First-principles data

RuAl (space group Pm3̄m), substitutional Co on the Ru sublattice at an anti-phase boundary on (110), shift vector 1/2[11̄1], laterally offset from the ideal fault structure
functional: r2SCAN meta-GGA
remark: not checked against measurements; the guest's magnetic state differs between sites
segregation energy at the site closest to the fault plane (negative = bound): 0.157 eV
minimum segregation energy among sites near the fault, negative if attractive: -0.032 eV

ionization equilibrium [Ni(C₂H₇O₇P₂)(H₂O)₅]⁺ ⇌ H⁺ + [Ni(C₂H₆O₇P₂)(H₂O)₄] + H₂O in aqueous media, ligand, in any protonation state: 1-hydroxyethane-1,1-diphosphonate
functional: PBE0-D3(BJ)/SMD//B3LYP-D4 with 12 explicit outer waters
remark: the same calculation in ωB97M-V/SMD missed its lab check; the method's mean absolute error on like measurements is 2.2 log units
acid ionization constant (pK_a) at 25 °C: -2.7

alpha-quartz SiO2 (space group P3221), Al on Si's site, charge 0, spin 1/2, about C1 symmetry, nucleus: Al with 4 O at 1.69 to 1.83 Å, part of the defect, 1.83 Å from the atom with the most spin
functional: PBEsol on HSE06 geometries
remark: HSE06, which gave the structure, may spread the hole too far
quadrupole coupling constant CQ(²⁷Al): 12.2 MHz
Voronoi spin population of the atom: -0.009 electrons

CHC* on Co(0001)
functional: rev-vdW-DF2
d_min(C–Co), adsorbate C to surface Co: 1.83 Å
r(C–C) within the adsorbate: 1.37 Å
intra-adsorbate C–H bond length: 1.10 Å